Simulation summary

rev-vdW-DF2 gives RbAsCl6 (R-3) a magnetization M of 0.00 Bohr magnetons per atom.

r2SCAN gives SrGaN (P4/nmm) a magnetization M of 0.00 Bohr magnetons per atom.

r2SCAN predicts that Lu3Si5H (P-62m) has a magnetization M of 0.00 Bohr magnetons per atom.

r2SCAN predicts that CaPtSi (P213) has a magnetization M of 0.00 Bohr magnetons per atom.

r2SCAN predicts that Ti2MoB2 (Cmmm) has a magnetization M of 0.00 Bohr magnetons per atom.

r²SCAN+D4 gives As2SO6 (P2_12_12) a magnetization M of 0.00 Bohr magnetons per atom.

r2SCAN predicts that Ba2Ni2S (P6_3/mmc) has a magnetization M of 0.00 Bohr magnetons per atom.

r²SCAN+rVV10 gives V2O5 (P4/n) a magnetization M of 0.00 Bohr magnetons per atom.

r2SCAN predicts that Y2AlGe2 (P4/mbm) has a magnetization M of 0.00 Bohr magnetons per atom.

r2SCAN predicts that Ba3ZrSb2O9 (P3m1) has a magnetization M of 0.00 Bohr magnetons per atom.

r²SCAN+rVV10 predicts that LaGaSe2 (R-3m) has a magnetization M of 0.00 Bohr magnetons per atom.

r2SCAN predicts that LiCuSn4Te5 (I-4) has a magnetization M of 0.00 Bohr magnetons per atom.

r2SCAN predicts that SrNiCuSi (R3m) has a magnetization M of 0.00 Bohr magnetons per atom.

r²SCAN+rVV10 predicts that (H3O)Ge2HBr2 (R3m) has a magnetization M of 0.00 Bohr magnetons per atom.

r2SCAN predicts that L21 Rh2MnAl has a magnetization M of 0.00 Bohr magnetons per atom.

r²SCAN+rVV10 predicts that InSn5Ta2S4 (P-6m2) has a magnetization M of 0.00 Bohr magnetons per atom.

r2SCAN predicts that LiCN (Pmmn) has a magnetization M of 0.00 Bohr magnetons per atom.

r2SCAN predicts that CuZnAl3Sb4 (P-42m) has a magnetization M of 0.00 Bohr magnetons per atom.

r²SCAN+rVV10 gives Cs2CuPSe4 (C2) a magnetization M of 0.00 Bohr magnetons per atom.

r2SCAN predicts that Na3ScCl6 (R-3) has a magnetization M of 0.00 Bohr magnetons per atom.

r2SCAN gives Be2BrF3 (Ama2) a magnetization M of 0.00 Bohr magnetons per atom.

vdW-DF3-opt2 gives SbPO4 (P2_1/m) a magnetization M of 0.00 Bohr magnetons per atom.

r²SCAN+rVV10 gives Lu2Ir2Si (Immm) a magnetization M of 0.00 Bohr magnetons per atom.

r2SCAN gives LiMgHgIn (F-43m) a magnetization M of 0.00 Bohr magnetons per atom.

r²SCAN+U predicts that ZnCrMoO4 (Imma) has a magnetization M of 0.00 Bohr magnetons per atom.

r2SCAN predicts that BaYbIn2Sn2 (P-6m2) has a magnetization M of 0.00 Bohr magnetons per atom.

vdW-DF-cx gives AlGeSe (R-3m) a magnetization M of 0.00 Bohr magnetons per atom.

r2SCAN gives LiWN2 (P6_3/mmc) a magnetization M of 0.13 Bohr magnetons per atom.

r²SCAN+rVV10 gives YInS3 (R3m) a magnetization M of 0.00 Bohr magnetons per atom.

r2SCAN gives LiCaCd (Pnma) a magnetization M of 0.00 Bohr magnetons per atom.

r2SCAN gives Rh2Se3 (Pbcn) a magnetization M of 0.00 Bohr magnetons per atom.

r2SCAN gives Pt2HgBi (P-6m2) a magnetization M of 0.00 Bohr magnetons per atom.